Calculated properties

Task: estimate the HISS result for an YScCu2(110) slab [No. 123] (t_film = 4.7 Å) (remark: doubtful: it includes the strain energy of another functional's geometry).
Answer: surface energy 1.18 J/m²

Task: estimate the LDA result for a LaRu2Ge2(100) slab [No. 139] (t_film = 4.3 Å) (remark: doubtful: it includes the strain energy of another functional's geometry).
Answer: surface energy 1.86 J/m²

Task: estimate the HSE06 result for a LaYP2(10-10) slab [No. 166] (t_film = 10.6 Å) (remark: doubtful: it includes the strain energy of another functional's geometry).
Answer: surface energy 1.71 J/m²

Q: What does r²SCAN+D3(BJ)-ATM+SOC give for the (100) surface of Sc5GeTe4 [I4/m] (13.7 Å film) (remark: doubtful: it includes the strain energy of another functional's geometry)?
A: The surface energy is 0.99 J/m².

Q: What does HSE06 give for an ordered Zr0.5Ti1.5Ge(100) slab [No. 107] (t_film = 5.6 Å) (remark: doubtful: it includes the strain energy of another functional's geometry)?
A: The surface energy is 2.16 J/m².

Q: What does MACE-MPA-0 (machine-learned potential) give for a La2AsTe(110) slab [No. 123] (t_film = 15.6 Å)?
A: The surface energy is 0.47 J/m².

Q: What does GGA-PBEsol give for a wurtzite CdO(10-10) slab [No. 186] (t_film = 12.6 Å)?
A: The surface energy is 0.80 J/m².
When CdO (Fm-3m) is measured, the mean surface energy is 0.5 J/m² (rough surface enthalpy from heat of dissolution of powder, heat of solution calorimetry).

Task: estimate the r²SCAN+D3(BJ)-ATM result for an Ag2In2GeO6(110) slab [No. 12] (t_film = 9.4 Å).
Answer: surface energy 1.22 J/m²

Task: estimate the HISS result for an AcOH(10-10) slab [No. 166] (t_film = 3.6 Å) (remark: doubtful: it includes the strain energy of another functional's geometry).
Answer: surface energy 0.94 J/m²

Q: What does r²SCAN+D3(BJ) give for a ScPdAuZn(110) slab [No. 216] (t_film = 9.0 Å)?
A: The surface energy is 1.55 J/m².

Q: What does HISS give for a Mg3Y3Cu2Ga(10-10) slab [No. 189] (t_film = 19.3 Å) (remark: doubtful: it includes the strain energy of another functional's geometry)?
A: The surface energy is 1.27 J/m².

Q: What does GGA-PBEsol give for a Co4Zn(110) slab [No. 87] (t_film = 7.8 Å)?
A: The surface energy is 2.93 J/m².